DFT results

Crystal; Symmetry; System; Theory; Bulk modulus [GPa]; lab value
TlCr₅V₆; Immm; -; PBEsol; 213; -
LuNiSi; I41md; -; r²SCAN; 124; -
Cu₂PbSr₃O₆; P-1; P-1 ordered phase, 44% dissimilar pairs; PBEsol; 107; -
C15 Cr₂Zr; Fd-3m; -; PBEsol; 194; bulk modulus = 162 GPa (C15)
NpN₂; Fm-3m; -; LDA; 280; -
VWSiC3; P3m1; -; PET-MAD-S 1.6 (machine-learned potential); 225; -
Hf₅S₄; I4/m; -; PET-OMat-S (machine-learned potential); 102; -
ScLuCs₂Se₄; R-3m; -; r²SCAN; 41; -
CaSrGeO₄; Cmcm; -; r²SCAN; 143; -
MoNb₄Ti; F-43m; -; PBEsol; 176; -
barium platinate; Cmcm; -; PBEsol; 156; -
Co₄VHf₃; P4/mmm; -; MACE-MPA-0 (machine-learned potential); 154; -
Ti₇Hf₂C₆; P1; -; PET-OMAD-S (machine-learned potential); 165; -
Nb7Ni; Im-3m; on the lattice of V7Ni; r²SCAN; 467; -
C₇H₄Br₂O; P2₁; -; rVV10; 15; -
InIr₄Ca₂Ge₃; P-4m2; -; PBEsol; 142; -
CrRh2; Pnma; -; MACE-MPA-0 (machine-learned potential); 224; -
Ti2CdBr4; C2/m; -; PBEsol; 16; -
MnRhNiAl; Pmmm; -; LDA; 208; -
MgY2; I4/mmm; -; SevenNet-0 (machine-learned potential); 42; -
Al₂PdNi₅; I4/mmm; -; PET-OMat-S (machine-learned potential); 179; -
copper indium ditelluride; Pmn2₁; -; PET-MAD-S 1.6 (machine-learned potential); 45; CuInTe2 (chalcopyrite, I-42d): bulk modulus = 36 GPa
ZrSc₈N₆; R-3; -; PBEsol; 133; -
Al₃Pd₂RhY₂La; Amm2; -; MACE-MPA-0 (machine-learned potential); 78; -